DFT results

Q: What does r2SCAN meta-GGA give for MnNi8Pt2Pd [No. 38]?
A: The magnetization M is 0.93 μB/atom.

Task: estimate the GGA-PBEsol result for Ba2FeF6 [No. 139] (AFM, alternating (001) planes).
Answer: magnetization M 0.00 μB/atom

Task: estimate the GGA-PBEsol result for GdVO4 [I41/amd] (-0.8% uniaxial strain along [001]).
Answer: magnetization M 1.17 μB/atom

Q: What does PBEsol+SOC give for RbZnCrF6 [P312]?
A: The magnetization M is 0.33 μB/atom.

Q: What does TASK give for RbCrVCl6 [No. 163] ((0001)-plane biaxial strain: +1.5%)?
A: The magnetization M is 0.67 μB/atom.

Task: estimate the HISS result for RuF2I2 [No. 65] (remark: not the ground state).
Answer: magnetization M 0.40 μB/atom

Q: What does HISS give for NpAsS [No. 129] (+1.5% biaxial strain in (001), no Poisson relaxation) (remark: doubtful: the k-mesh, or the interpolation on it, may be too coarse)?
A: The magnetization M is 1.24 μB/atom.

Task: estimate the HSE06 hybrid DFT result for MnPt3Ni4 [No. 123] (remark: not the ground state).
Answer: magnetization M 1.09 μB/atom

Task: estimate the PBEsol+U result for MgZnV2O6 [No. 38] (magnetic moments in a 120° spiral).
Answer: magnetization M 0.00 μB/atom

Task: estimate the SCAN result for LaCoZn3 [Pm-3m] (at 5 GPa).
Answer: magnetization M 0.19 μB/atom

Q: What does GGA-PBEsol give for Co6N [P-31m]?
A: The magnetization M is 1.14 μB/atom.

Task: estimate the r2SCAN meta-GGA result for Mn2V2Se3S3 [Pm] (on the lattice of Co2V2Se3S3).
Answer: magnetization M 1.13 μB/atom

Q: What does GGA-PBEsol give for Co3Rh5 [P4/mmm]?
A: The magnetization M is 0.62 μB/atom.

Q: What does r2SCAN meta-GGA give for pyrochlore Y2Mo2O7 (P = 10 GPa)?
A: The magnetization M is 0.36 μB/atom.

Q: What does PBEsol+SOC give for RuPd8 [No. 139]?
A: The magnetization M is 0.42 μB/atom.

Task: estimate the HISS result for HoTlSe2 [No. 166].
Answer: magnetization M 1.00 μB/atom